Simulation summary

gas-phase reaction IrI3 → IrI2 + I / a collision-limit estimate on ωB97M(2)//PBE0-D3(BJ) (remark: not checked against measurements; a ground state's spin is unsure; spin-orbit coupling is treated only roughly) / log10 of an upper bound on the high-pressure rate constant in s⁻¹ (200 °C): -4.5 / log10 of an upper bound on the high-pressure rate constant in s⁻¹ (300 °C): -1.1 / log10 of an upper bound on the high-pressure rate constant in s⁻¹ (400 °C): 1.3
gas-phase reaction [Au(iPr-fmd)]2 → 2 Au(iPr-fmd), iPr-fmd: N,N'-diisopropylformamidinato / a collision-limit estimate on ωB97M-V//PBE0-D3(BJ) (remark: not checked against measurements) / log10 of an upper bound on the high-pressure rate constant in s⁻¹ (200 °C): -34.0 / log10 of an upper bound on the high-pressure rate constant in s⁻¹ (300 °C): -24.2 / log10 of an upper bound on the high-pressure rate constant in s⁻¹ (400 °C): -17.2
gas-phase reaction Ti(MeCp)I3 → Ti(MeCp)I2 + I / a collision-limit estimate on r²SCAN-D4//PBE0-D3(BJ) (remark: not checked against measurements) / log10 of an upper bound on the high-pressure rate constant in s⁻¹ (200 °C): -8.0 / log10 of an upper bound on the high-pressure rate constant in s⁻¹ (300 °C): -3.5 / log10 of an upper bound on the high-pressure rate constant in s⁻¹ (400 °C): -0.4
gas-phase reaction Mo(NtBu)2H2 → Mo(NtBu)2H + H / a collision-limit estimate on PBE0-D3(BJ) (remark: not checked against measurements) / log10 of an upper bound on the high-pressure rate constant in s⁻¹ (200 °C): -15.2 / log10 of an upper bound on the high-pressure rate constant in s⁻¹ (300 °C): -9.6 / log10 of an upper bound on the high-pressure rate constant in s⁻¹ (400 °C): -5.6
gas-phase reaction RhCp(C4H6) → RhCp + butadiene, C4H6: butadiene / a collision-limit estimate on ωB97M(2)//PBE0-D3(BJ) (remark: not checked against measurements) / log10 of an upper bound on the high-pressure rate constant in s⁻¹ (200 °C): -20.0 / log10 of an upper bound on the high-pressure rate constant in s⁻¹ (300 °C): -13.0 / log10 of an upper bound on the high-pressure rate constant in s⁻¹ (400 °C): -8.1
the gas-phase reaction TeH(OMe) → TeH + OMe / a collision-limit estimate on ωB97M-V//PBE0-D3(BJ) (remark: not checked against measurements; spin-orbit coupling is treated only roughly) / log10 of an upper bound on the high-pressure rate constant in s⁻¹ (200 °C): -4.1 / log10 of an upper bound on the high-pressure rate constant in s⁻¹ (300 °C): -0.4 / log10 of an upper bound on the high-pressure rate constant in s⁻¹ (400 °C): 2.1
gas-phase reaction YCp2(SiMe3) → YCp2 + SiMe3 / a collision-limit estimate on r²SCAN-D4//PBE0-D3(BJ) (remark: not checked against measurements) / log10 of an upper bound on the high-pressure rate constant in s⁻¹ (200 °C): -6.1 / log10 of an upper bound on the high-pressure rate constant in s⁻¹ (300 °C): -1.7 / log10 of an upper bound on the high-pressure rate constant in s⁻¹ (400 °C): 1.4
the gas-phase reaction CoCl2(tmeda) → CoCl2 + tmeda, tmeda: tetramethylethylenediamine / a collision-limit estimate on ωB97M-V//PBE0-D3(BJ) (remark: not checked against measurements; unsure, as CCSD(T) disagrees) / log10 of an upper bound on the high-pressure rate constant in s⁻¹ (200 °C): -4.8 / log10 of an upper bound on the high-pressure rate constant in s⁻¹ (300 °C): -0.8 / log10 of an upper bound on the high-pressure rate constant in s⁻¹ (400 °C): 2.1
gas-phase reaction BiCl2(NHMe) → BiCl2 + NHMe / a collision-limit estimate on PBE0-D3(BJ) (remark: not checked against measurements) / log10 of an upper bound on the high-pressure rate constant in s⁻¹ (200 °C): -3.5 / log10 of an upper bound on the high-pressure rate constant in s⁻¹ (300 °C): 0.4 / log10 of an upper bound on the high-pressure rate constant in s⁻¹ (400 °C): 3.1
the gas-phase reaction V(vinyl)4 → V(vinyl)3 + vinyl / a collision-limit estimate on ωB97M-V//PBE0-D3(BJ) (remark: not checked against measurements) / log10 of an upper bound on the high-pressure rate constant in s⁻¹ (200 °C): -3.3 / log10 of an upper bound on the high-pressure rate constant in s⁻¹ (300 °C): 0.6 / log10 of an upper bound on the high-pressure rate constant in s⁻¹ (400 °C): 3.3
gas-phase reaction [ZnClBr]2 → 2 ZnClBr / a collision-limit estimate on ωB97M-V//PBE0-D3(BJ) (remark: not checked against measurements) / log10 of an upper bound on the high-pressure rate constant in s⁻¹ (200 °C): 7.6 / log10 of an upper bound on the high-pressure rate constant in s⁻¹ (300 °C): 9.3 / log10 of an upper bound on the high-pressure rate constant in s⁻¹ (400 °C): 10.5
gas-phase reaction Ba(NEt2)2 → Ba(NEt2) + NEt2 / a collision-limit estimate on CCSD(T)//PBE0-D3(BJ) (remark: not checked against measurements) / log10 of an upper bound on the high-pressure rate constant in s⁻¹ (200 °C): -9.6 / log10 of an upper bound on the high-pressure rate constant in s⁻¹ (300 °C): -4.5 / log10 of an upper bound on the high-pressure rate constant in s⁻¹ (400 °C): -0.9